Formula  Symmetry  System  Theory  Remark  Result  experiment
TlCuTiTe3  P21/m  -  PBEsol  doubtful: the gap is so narrow that the bands may be crossed or inverted  calculated minimum vertical band gap 0.141 eV  -
AsB$_{2}$In$_{2}$P$_{3}$  No. 156  -  r2SCAN+rVV10  -  heat of formation 0.04 eV atom⁻¹  -
Ni3Te4  R-3m  at 10 GPa  optB88-vdW  -  calculated bandgap energy 0.00 eV  -
intermetallic Hf$_{2}$Co$_{2}$Ag  No. 127  -  PET-OMat-S (machine-learned potential)  -  volume 16.1 A^3/atom  -
SbI$_{3}$ (antimony(III) iodide)  No. 162  -  r2SCAN+rVV10  -  density 5.048 g/cm^3; mean distance to the closest neighbouring atom 3.031 angstrom; unit cell dimension a 7.404 angstrom; lattice constant c 6.964 angstrom; mean distance d$_{avg}$ of the 6 nearest atoms from the Sb site 3.031 angstrom  SbI3 (rhombohedral, R-3): density = 4.92 g/cm³ (298 K)
HfZrCo4  F-43m  -  SevenNet-l3i5 (machine-learned potential)  -  heat of formation -0.38 eV atom⁻¹  -
Zr4In2AlGa  Cmmm  -2% biaxial strain in the (001) plane  r2SCAN+D3(BJ)  doubtful  strain-induced change in total energy 11.54 meV atom⁻¹  -
MgO$_{8}$P$_{2}$Sn  No. 12  -1% equibiaxial strain in (010)  PBEsol  -  effective mass of electrons 0.55 m_0  -
intermetallic Co$_{4}$Pd$_{4}$PtNi$_{4}$  No. 87  -  PET-OMat-S (machine-learned potential)  -  heat of formation 0.03 eV atom⁻¹  -
titanium niobium fluoride (TiNbF$_{6}$)  No. 225  -  LDA  doubtful: it includes the strain energy of another functional's geometry  heat of formation -3.17 eV atom⁻¹  -
titanium gallium selenide (Ti$_{6}$Ga$_{2}$Se)  No. 225  -  rSCAN  -  calculated bandgap energy 0.20 eV  -
6H-carborundum  -  initial symmetry P63mc, configuration 2  LDA  doubtful: it includes the strain energy of another functional's geometry  heat of formation -0.25 eV atom⁻¹  formation enthalpy = -65.2 kJ/mol (6H, 298 K)
K$_{2}$CN$_{2}$ (dipotassium cyanamide)  No. 139  -  r²SCAN  -  volume 24.3 A^3/atom  -
In$_{2}$MgO$_{6}$Si  No. 148  -  r²SCAN  -  θ$_{D}$ from elastic constants 612.2 K  -
magnesium vanadium oxide (MgVO$_{3}$)  No. 148  without spin polarization  HSE06  -  DOS near E$_{F}$ (about ±0.4 eV) 0.427 states/eV per atom; total energy referenced to the ferromagnetically initialised calculation 1011 meV per V atom  -
iron copper oxide (Fe$_{3}$CuO)  No. 221  -  PBEsol  -  volume 10.6 A^3/atom  -
intermetallic La$_{2}$AgHg  No. 225  -  r²SCAN  -  polycrystalline Poisson's ratio ν (Hill average) 0.366; longitudinal acoustic velocity (polycrystalline average) 3.013 km s⁻¹; S-wave velocity of the polycrystalline material 1.386 km s⁻¹; θ$_{D}$ from elastic constants 151.7 K  -
InScTl2Se4  P2/m  -  r²SCAN  -  volume 26.9 A^3/atom  -
ordered Ni$_{3}$In$_{0.5}$Al$_{0.25}$Ga$_{0.25}$  No. 139  -1.6% equibiaxial strain in (001)  PBEsol  -  ε$_{zz}$ (z normal to the (001) plane) 2.147 %  -
ordered Mg$_{0.5}$Cd$_{0.5}$Y$_{3}$Si$_{2}$  No. 123  lattice parameters set to MgCdY$_{6}$Al$_{4}$ values  LDA  -  DOS near E$_{F}$ (about ±0.4 eV) 0.876 states/eV per atom  -
intermetallic Ni$_{2}$Ag$_{3}$  No. 139  -  LDA  doubtful: it includes the strain energy of another functional's geometry  heat of formation 0.16 eV atom⁻¹  -
intermetallic Ni$_{7}$PtSn$_{8}$  No. 164  uniaxial strain ε = -0.75% along [1$\bar{1}$00]  HSE06  -  volume 17.3 A^3/atom  -
ordered Hf$_{0.5}$Ti$_{0.5}$Zr$_{2}$Si$_{2}$  No. 83  -2% equibiaxial strain in (001)  HSE06  -  calculated bandgap energy 0.00 eV  -
RuNi2Pt2Pd  P4/mmm  +2% biaxial strain in the (001) plane  PBEsol  -  volume 13.3 A^3/atom  -